Sc₁₀C₃Bi₄ [#139] by r2SCAN -> density of states at the Fermi level 0.69 per eV per atom
V₄InGeC₂ [#187] by r2SCAN -> ρλ product along the least favorable axis 30.6 ×10⁻¹⁶ Ω m²
Ca₂MgIn₈ [#123] by r2SCAN -> density of states at the Fermi level 0.43 per eV per atom
Au₅Sb [#189] by r2SCAN -> L* value 87, CIE 1976 a* coordinate 1, colour coordinate b* 8, CIELAB chroma C* 8
BaNi2Ge2 [I4/mmm] by r2SCAN -> average Bader volume of Ba 26.5 Å^3, average Bader volume of Ni 15.2 Å^3, average Bader volume of Ge 22.4 Å^3
HgMnF₆ [#148] by r²SCAN+U -> average Bader volume of Hg 17.8 Å^3, average Bader volume of Mn 6.2 Å^3, average Bader volume of F 13.7 Å^3
Ba₃Mo₂O₈ [#5] by r²SCAN+U -> calculated logarithmic volume derivative of the minimum direct bandgap -1.03 eV, d(log moment)/d(log volume) 0.07, bulk modulus (K) 55.5 GPa
RbAuNpS₃ [#63] by r²SCAN+rVV10 -> electron density-of-states effective mass 6.5 m_0, effective density of states at the conduction band edge at 300 K 4.2e+20 cm^-3, energy difference from the first conduction band to the next with the same spin 0.00 eV, exchange splitting between the conduction band minima of the two spin channels 0.76 eV, hole effective mass mh* 2.4 m_0, density of states effective mass of holes 2.1 m_0
Cs2NaAu3(CN)6 [P63/mmc] by r²SCAN shifted to the HSE06 gap -> absorption threshold for vertical transitions at α = 1 μm⁻¹ 3.10 eV, calculated absorption onset energy minus bandgap 0.01 eV, absorption threshold for vertical transitions at α = 10 μm⁻¹ 3.43 eV, 589 nm absorption coefficient due to k-conserving transitions 0.00 per μm, ideal solar cell efficiency for a 0.5 μm thick absorber with direct absorption only 3.5 %
Ba₄CaTa₃O₁₂ [#229] by r2SCAN -> bare Drude plasma energy 2.16 eV, first (lowest) plasmon energy 1.04 eV, transparency window width above the plasmon energy 3.38 eV, opaque-surface solar absorptance α_sol 81 %, fraction of daylight transmitted by a 10-nm-thick film 96 %, mean ε2 over 800–2500 nm (interband only, no Drude term) 0.08
YZnSi [#194] by r2SCAN -> imaginary part of the dielectric constant due to interband transitions at 0.5 eV 37, imaginary part of the dielectric constant due to interband transitions at 0.75 eV 20, imaginary part of the dielectric constant due to interband transitions at 1 eV 11, imaginary part of the dielectric constant due to interband transitions at 1.25 eV 9.1, imaginary part of the dielectric constant due to interband transitions at 1.5 eV 14, imaginary part of the dielectric constant due to interband transitions at 2 eV 19
CsFeTi₂O₆ [#15] by r²SCAN+U -> average volume per atom 17 Å3/atom
SrCa₇Mn₆Ti₂O₂₄ [#38] by r²SCAN+U -> magnitude of the Ti quadrupole coupling constant 19.2 MHz, position of the highest-frequency peak in the titanium NQR spectrum 4.11 MHz
TlCu₂SnF₈ [#2] by HSE06 -> calculated minimum direct band gap 0.57 eV, calculated fundamental gap including spin–orbit effects 0.52 eV
La₂PdPtSb₂ [#156] by r²SCAN+rVV10 -> Drude plasma frequency 1.14 eV, √⟨v_F²⟩ 2.62 ×10⁵ m/s, ρ0 × λ 127 ×10⁻¹⁶ Ω m², minimum plasma frequency 0.66 eV, maximum Drude plasma frequency 1.31 eV, product of bulk resistivity and mean free path (ρ0λ) along the optimal axis 98.4 ×10⁻¹⁶ Ω m²
RbK₅O₃ [#12] by r²SCAN+rVV10 -> average volume per atom 26 Å3/atom